DFT results

HISS gives a (101)-oriented Sc3Mo4 surface (I4/mmm) (9.4 Å thick layer) a N(E) within ~0.2 eV of E_F of 0.679 states/eV per atom.
r2SCAN meta-GGA gives a slab model of the (001) surface of Ta2Pt4Ni3 (film thickness ~8 Å, plane indexed on the ordered lattice, Ru replacing the outermost Ni atoms) a N(E) within ~0.2 eV of E_F of 1.108 states/eV per atom.